First-principles data

When beryllium incorporated on the indium sublattice in ZnInGaO4 in No. 160 (1×10²⁰ cm⁻³ of off-center beryllium in the -1 charge state, ordered host model, no scattering by free electrons or holes) is calculated with HSE06 (partly with r2SCAN force constants) + T-matrix and Boltzmann transport (remark: the same calculation in r2SCAN missed its lab check on dopants that give free carriers; the defect's scattering is probably a little low; the real, disordered material conducts heat much less well), the κL ∥ c at 300 K is 15.8 W m-1 K-1.

We ran HSE06 (partly with r2SCAN force constants) + T-matrix and Boltzmann transport on Ta on Ge's site in diamond-cubic Ge in Fd-3m (charge +1, Ta relaxed off the site, like an interstitial beside a vacancy, no free-carrier scattering, 1e20 defects/cm³) (remark: the same calculation in r2SCAN missed its lab check on dopants that give free carriers; from a small supercell, whose images affect the defect strongly) and found that its 300 K lattice thermal conductivity with phonon MFPs boundary-limited to 20 nm is 5.15 W m-1 K-1, its 300 K lattice thermal conductivity with phonon MFPs boundary-limited to 100 nm is 8.42 W m-1 K-1 and its 300 K lattice thermal conductivity with phonon MFPs boundary-limited to 1000 nm is 14.2 W m-1 K-1.